First-principles data

* orthorhombic TaSr$_{2}$N$_{3}$ in Cmc2$_{1}$, W substitutional on Ta (WTa), in the growth that favours it most: r2SCAN with HSE06 band edges (remark: further charges may be stable) formation energy at the VBM for charge state +1 -1.73 eV, formation energy at the VBM for charge state 0 0.92 eV, formation energy at the VBM for charge state -1 4.50 eV
* rhombohedral GaInO$_{3}$ in R-3, N substitutional on O (NO), in the growth that favours it most: r2SCAN with HSE06 band edges (remark: further charges may be stable) formation energy at the VBM for charge state +3 -1.01 eV, formation energy at the VBM for charge state +2 -0.05 eV, formation energy at the VBM for charge state +1 1.46 eV, formation energy at the VBM for charge state 0 2.85 eV, formation energy at the VBM for charge state -1 5.10 eV
* trigonal SnBiSbO$_{6}$ in P312, Ni substitutional on Sn (NiSn), in the growth that favours it most: r2SCAN with HSE06 band edges (remark: further charges may be stable) formation energy at the VBM for charge state 0 1.03 eV, formation energy at the VBM for charge state -1 2.25 eV, formation energy at the VBM for charge state -2 3.63 eV, formation energy at the VBM for charge state -4 10.60 eV
* 1T-PtS$_{2}$, Br substitutional on S (BrS), in the growth that favours it most: r2SCAN+rVV10 with HSE06 band edges formation energy at the VBM for charge state +1 1.18 eV, formation energy at the VBM for charge state 0 2.16 eV
* tetragonal CdCu$_{2}$GeSe$_{4}$, Li substitutional on Cd (LiCd), in the growth that favours it most: r2SCAN with HSE06 band edges formation energy at the VBM for charge state 0 0.63 eV, formation energy at the VBM for charge state -1 0.68 eV
* B20 RuGe in P2$_{1}$3, Al substitutional on Ge (AlGe), in the growth that favours it most: r2SCAN with HSE06 band edges formation energy at the VBM for charge state 0 0.47 eV, formation energy at the VBM for charge state -1 0.47 eV
* monoclinic LaAs$_{2}$ in P2$_{1}$/c, C substitutional on As (CAs), site 4e at 0.28 0.62 0.45, in the growth that favours it most: r2SCAN+rVV10 with HSE06 band edges formation energy at the VBM for charge state +1 3.53 eV, formation energy at the VBM for charge state 0 3.65 eV, formation energy at the VBM for charge state -1 3.87 eV
* monoclinic OsSbSe in P2$_{1}$/c, As substitutional on Se (AsSe), in the growth that favours it most: r2SCAN with HSE06 band edges (remark: further charges may be stable) formation energy at the VBM for charge state -1 0.73 eV